DFT results

Ti2NbAl5 (space group I4/mmm) by PET-OMat-S (machine-learned potential) => G_H 70.53 GPa, Young's modulus E in the Hill approximation 176.5 GPa, C11 176.8 GPa, C12 80.41 GPa, C13 92.74 GPa, C33 180.2 GPa